Ca3Zn2Si4 (C2/m), (110) surface, 7.7 Å film by HISS → D(E) averaged from about 0.2 eV below to about 0.2 eV above EF 0.207 states/eV per atom
SrYPb6 (Fm-3m, no. 225), Ag-on-Pb substitution, 1 out of 24 by optB88-vdW (remark: doubtful: it includes the strain energy of another functional's geometry) → substitutional energy 0.30 eV
Pt2CuIn (I4/mmm, no. 139) by GGA-PBEsol → enthalpy of formation -0.37 eV/atom
MgMn2Cl6 (C2/m, no. 12) by HSE06 (remark: not the ground state) → magnetic moment per atom 1.11 Bohr magnetons per atom